Simulation summary

Task: estimate the PBE result for a Nb substitutional on Mo in ordered W0.5Mo0.5O3 (P4mm) (1-in-4 replacement).
Answer: calculated widest DOS gap near the Fermi level EF 0.572 eV and calculated energy gap between occupied and unoccupied states 0.000 eV

Task: estimate the PBE0@PBE result for a neutral S-on-Se antisite defect in ordered SrSe0.75S0.25 (Pm-3m) (cell size N_atoms = 32).
Answer: calculated widest DOS gap near the Fermi level EF 3.962 eV and calculated energy gap between occupied and unoccupied states 3.962 eV

Task: estimate the LDA+U result for O3-potassium chromium disulfide.
Answer: calculated widest DOS gap near the Fermi level EF 1.356 eV and calculated energy gap between occupied and unoccupied states 1.356 eV

As measured, undoped ZnO (zinc blende, F-43m) has a band gap of 3.27 eV.
Q: What does PBE give for a neutral O vacancy in zinc-blende ZnO (cell size N_atoms = 32)?
A: The calculated widest DOS gap near the Fermi level EF is 1.725 eV and the calculated energy gap between occupied and unoccupied states is 1.725 eV.

Q: What does HSE06 give for MgCdZnO3 (Cm)?
A: The calculated widest DOS gap near the Fermi level EF is 2.413 eV and the calculated energy gap between occupied and unoccupied states is 2.413 eV.

Task: estimate the rev-vdW-DF2 result for a neutral S-on-Ga antisite defect in In3GaSe2S2 (R3m) (+2.4% biaxial strain in the (0001) plane of the ordered structure, 32-atom supercell).
Answer: calculated widest DOS gap near the Fermi level EF 0.271 eV and calculated energy gap between occupied and unoccupied states 0.000 eV

When undoped Si3N4 (amorphous) is measured, the band gap is 5.0 eV (298 K).
Task: estimate the r²SCAN+rVV10 result for an O substitutional on N in willemite-II silicon nitride (1-in-16 replacement).
Answer: calculated widest DOS gap near the Fermi level EF 4.314 eV and calculated energy gap between occupied and unoccupied states 0.000 eV

Task: estimate the PBE result for a neutral O vacancy (site 2 of 4) in Mg5ZnO6 (P-6m2) (cell size N_atoms = 36).
Answer: calculated widest DOS gap near the Fermi level EF 1.411 eV and calculated energy gap between occupied and unoccupied states 0.698 eV